{"compound": "unsupported 5-cation-layer (111) slab cleaved from ferroelectric o-Hf0.5Zr0.5O2 (Pca21)", "system": "P along c, Hf and Zr ordered on alternate planes, Cl substituted for 1 O per 45 Å² on each face, 2 Cl per O removed", "method": "r2SCAN+rVV10", "remark": "not checked against measurements; it may have no barrier to the lower form; only metastable", "average net cation charge from Bader analysis in cation layer 1, counted from the face with positive bound charge [e]": 2.61, "average net cation charge from Bader analysis in cation layer 2, counted from the face with positive bound charge [e]": 2.67, "average net cation charge from Bader analysis in cation layer 3, counted from the face with positive bound charge [e]": 2.67, "average net cation charge from Bader analysis in cation layer 4, counted from the face with positive bound charge [e]": 2.68, "average net cation charge from Bader analysis in cation layer 5, counted from the face with positive bound charge [e]": 2.64}
{"compound": "unsupported 6-cation-layer (001) slab cleaved from ferroelectric o-ZrO2 (Pca21)", "system": "polar axis [001], 1 × (O → NH) per side per 27 Å², surfaces named by the polarization before relaxation", "method": "r2SCAN+rVV10", "remark": "not checked against measurements; the film left that phase as it relaxed, and what it became depends on the search", "average net cation charge from Bader analysis in cation layer 1, counted from the face with positive bound charge [e]": 2.57, "average net cation charge from Bader analysis in cation layer 2, counted from the face with positive bound charge [e]": 2.67, "average net cation charge from Bader analysis in cation layer 3, counted from the face with positive bound charge [e]": 2.67, "average net cation charge from Bader analysis in cation layer 4, counted from the face with positive bound charge [e]": 2.67, "average net cation charge from Bader analysis in cation layer 5, counted from the face with positive bound charge [e]": 2.67, "average net cation charge from Bader analysis in cation layer 6, counted from the face with positive bound charge [e]": 2.57}
{"compound": "a free-standing (011) film of 8 cation layers cut from monoclinic (P21/c) HfO2", "system": "at +1.5% biaxial strain, bare", "method": "r2SCAN+rVV10", "remark": "not checked against measurements", "average cation Bader charge in cation layer 1 from the surface (averaged over both surfaces) [e]": 2.59, "average cation Bader charge in cation layer 2 from the surface (averaged over both surfaces) [e]": 2.64, "average cation Bader charge in cation layer 3 from the surface (averaged over both surfaces) [e]": 2.66, "average cation Bader charge in cation layer 4 from the surface (averaged over both surfaces) [e]": 2.66}
{"compound": "a free-standing (001) film of 10 cation layers cut from rutile (P42/mnm) TiO2", "system": "2×2 cell, with 2 NH3 taken up on each face per 84 Å² cell", "method": "r2SCAN+rVV10", "remark": "not checked against measurements", "average cation Bader charge in cation layer 1 from the surface (averaged over both surfaces) [e]": 2.24, "average cation Bader charge in cation layer 2 from the surface (averaged over both surfaces) [e]": 2.31, "average cation Bader charge in cation layer 3 from the surface (averaged over both surfaces) [e]": 2.34, "average cation Bader charge in cation layer 4 from the surface (averaged over both surfaces) [e]": 2.34, "average cation Bader charge in cation layer 5 from the surface (averaged over both surfaces) [e]": 2.35}
{"compound": "8-cation-layer α-Al2O3(0001) slab (corundum, R-3c) in vacuum", "system": "reference cell for hkl: 4.8 × 4.8 × 13.0 Å, adsorbate loading per face: 1 HF per 20 Å²", "method": "r2SCAN+rVV10", "remark": "not checked against measurements", "average cation Bader charge in cation layer 1 from the surface (averaged over both surfaces) [e]": 2.50, "average cation Bader charge in cation layer 2 from the surface (averaged over both surfaces) [e]": 2.52, "average cation Bader charge in cation layer 3 from the surface (averaged over both surfaces) [e]": 2.52, "average cation Bader charge in cation layer 4 from the surface (averaged over both surfaces) [e]": 2.52}
{"compound": "freestanding (100)-oriented film of rocksalt MgO (Fm-3m, 8 cation layers thick)", "system": "2 adsorbed HCl per face in a 2×2 cell (35 Å²)", "method": "r2SCAN+rVV10", "remark": "not checked against measurements; sensitive to the arrangement of H", "average Bader charge per cation in cation layer 1 from the higher-E_vac surface [e]": 1.68, "average Bader charge per cation in cation layer 2 from the higher-E_vac surface [e]": 1.67, "average Bader charge per cation in cation layer 3 from the higher-E_vac surface [e]": 1.67, "average Bader charge per cation in cation layer 4 from the higher-E_vac surface [e]": 1.67, "average Bader charge per cation in cation layer 5 from the higher-E_vac surface [e]": 1.67, "average Bader charge per cation in cation layer 6 from the higher-E_vac surface [e]": 1.67}
{"compound": "free-standing GeO2(100) thin film (rutile, P42/mnm, 6 cation layers)", "system": "no adsorbates", "method": "r2SCAN+rVV10", "remark": "not checked against measurements", "average cation Bader charge in cation layer 1 from the surface (averaged over both surfaces) [e]": 2.45, "average cation Bader charge in cation layer 2 from the surface (averaged over both surfaces) [e]": 2.58, "average cation Bader charge in cation layer 3 from the surface (averaged over both surfaces) [e]": 2.59}